{"compound": "(100) HfMn2P2 surface", "space_group": "I4/mmm", "system": "d_slab = 3.8 Å", "method": "DFT-LDA", "surface energy [J/m2]": 2.41}
{"compound": "RuPdGa2", "system": "(110)-cut slab, approximately 9 Å thick, with In on the outermost Ga sites", "method": "HISS", "computed band gap [eV]": 0.00}
{"compound": "(110) KCuH2 surface", "space_group": "C2/m", "system": "d_slab = 8.3 Å", "method": "DFT (PBEsol)", "distance between the film's outermost nuclei [Å]": 7.997, "shortest distance between two atoms [Å]": 1.535}
{"compound": "(111) Mg6Si2N surface", "space_group": "Fm-3m", "system": "d_slab = 14.6 Å", "method": "BEEF-vdW", "computed band gap [eV]": 0.00}
{"compound": "Mg4NiZn", "space_group": "Fmmm", "system": "Sn substituting for Zn, 1 in 4", "method": "PET-OMAD-S (machine-learned potential)", "substitution energy [eV]": -0.27}
{"compound": "(100) K3F2Br surface", "space_group": "Immm", "system": "d_slab = 4.3 Å", "method": "HSE06 hybrid DFT", "electron affinity [eV]": 0.97}
{"compound": "CsZnAs", "space_group": "P-6m2", "system": "(11-20) surface, 6.3 Å film", "method": "HSE06 hybrid DFT", "computed smallest direct gap [eV]": 1.714}
{"compound": "BaMgAsF", "space_group": "P4/nmm", "system": "Si substituting for As, 1 in 8", "method": "AM05", "computed widest gap near the Fermi level [eV]": 1.111, "computed gap between filled and empty levels [eV]": 0.000}
{"compound": "HfPt2S6", "space_group": "R-3", "system": "2D sheet, number of layers: 2", "method": "vdW-DF3-opt1", "hole mass (harmonic mean over directions) [m_e]": 1.056}
{"compound": "RbK2OsO4", "space_group": "I-4m2", "method": "DFT (PBEsol)", "remark": "without LO-TO splitting", "highest zone-center phonon [cm-1]": 831}
{"compound": "Bi4Si3O12", "space_group": "I-43d", "system": "Cd substituting for Si, 1 in 6", "method": "r2SCAN meta-GGA", "lattice constant a [Å]": 10.43, "mean distance from the doped site to its 4 nearest neighbours [Å]": 2.125, "change in volume per atom [%]": 3.508}
{"compound": "Cd2STe", "space_group": "Pmn21", "system": "(100) surface, 13.1 Å film", "method": "r2SCAN meta-GGA", "ionization potential [eV]": 5.85}
{"compound": "FeGe2", "space_group": "I4/mcm", "system": "Hf substituting for Fe, 1 in 8", "method": "WC", "density of states within about 0.4 eV of the Fermi level [states/eV per atom]": 0.558, "spin polarisation near the Fermi level [%]": -28.62, "largest spin moment on one atom [μB]": 1.712}
{"compound": "D019 MoIr3", "system": "Cu at the Ir position, 1 out of 18", "method": "r2SCAN+rVV10", "remark": "doubtful: it includes the strain energy of another functional's geometry", "substitution energy [eV]": 1.08}
{"compound": "Zn6SSe5", "space_group": "Pmm2", "system": "Te at the Se position (site 2 of 3), 1 out of 10", "method": "DFT-LDA", "remark": "doubtful: it includes the strain energy of another functional's geometry", "substitution energy [eV]": 0.70}
{"compound": "Ta3V2C5", "space_group": "I4/mmm", "method": "r2SCAN meta-GGA", "computed band gap [eV]": 0.00}
{"compound": "SrAuO2", "space_group": "C2/m", "system": "neutral vacant Sr site, periodic cell with 24 atoms", "method": "DFT-LDA", "computed widest gap near the Fermi level [eV]": 1.527, "computed gap between filled and empty levels [eV]": 0.000}
{"compound": "(100) SrGeV2O8 surface", "space_group": "C2/m", "system": "d_slab = 12.6 Å", "method": "r2SCAN meta-GGA", "computed band gap [eV]": 1.26}
{"compound": "Ti2IrAl3", "space_group": "P6_3/mmc", "method": "DFT-LDA", "density of states within about 0.4 eV of the Fermi level [states/eV per atom]": 1.020, "largest spin moment on one atom [μB]": 0.001}
{"compound": "(100) V5Si surface", "space_group": "Cmmm", "system": "d_slab = 8.1 Å", "method": "r2SCAN+D3(BJ)", "surface energy [J/m2]": 3.17}
{"compound": "(100) CoCrAs2 surface", "space_group": "Pmn2_1", "system": "d_slab = 6.9 Å", "method": "rMS-RPBEl", "work function [eV]": 4.52}
{"compound": "Y3Sc2InN6", "space_group": "P2/m", "system": "neutral In-on-Sc antisite, periodic cell with 24 atoms", "method": "DFT (PBEsol)", "computed widest gap near the Fermi level [eV]": 0.827, "computed gap between filled and empty levels [eV]": 0.827}
{"compound": "(010) Pd5NiGeSi2 surface", "space_group": "Amm2", "system": "d_slab = 16.9 Å", "method": "HSE06 hybrid DFT", "computed band gap [eV]": 0.00}
{"compound": "(001) TiGaAl surface", "space_group": "I4_1/amd", "system": "d_slab = 12.0 Å", "method": "r2SCAN+SOC", "work function [eV]": 4.23}
{"compound": "Ga5AlN2As4", "space_group": "P3m1", "system": "neutral As vacancy (site 3 of 4), 48-atom cell, from the pure elements", "method": "r2SCAN-L", "remark": "doubtful: it includes the strain energy of another functional's geometry", "formation energy [eV]": 2.60}
{"compound": "Sc3Cu", "space_group": "Immm", "system": "neutral Sc vacancy (14-fold site), 36-atom cell", "method": "SG4", "density of states within about 0.4 eV of the Fermi level [states/eV per atom]": 1.297}
{"compound": "(11-20) Ti2Si surface", "space_group": "P6_3/mmc", "system": "d_slab = 8.8 Å", "method": "DFT (PBEsol)", "surface energy [J/m2]": 2.11}
{"compound": "(11-20) Fe2Co2PtNi surface", "space_group": "P-3m1", "system": "d_slab = 8.1 Å", "method": "DFT (PBEsol)", "magnetic moment [μB/atom]": 1.64}
{"compound": "Li2BrI", "space_group": "I-42d", "method": "DFT (PBEsol)", "static dielectric constant": 5.0}
{"compound": "(100) FeCo8 surface", "space_group": "I4/mmm", "system": "d_slab = 7.4 Å", "method": "DFT (PBEsol)", "magnetic moment [μB/atom]": 1.77}
{"compound": "TaNbMoS5Se", "space_group": "P1", "method": "r2SCAN+D3(BJ)-ATM", "density of states within about 0.4 eV of the Fermi level [states/eV per atom]": 0.580, "energy of mixing from Ta2MoS5Se and Nb2MoS5Se in the Cm structure [meV/atom]": -0.332}
{"compound": "Au2In6Sn", "space_group": "P-3m1", "system": "neutral vacant Sn site, periodic cell with 36 atoms", "method": "r2SCAN+D3(BJ)", "density of states within about 0.4 eV of the Fermi level [states/eV per atom]": 0.370}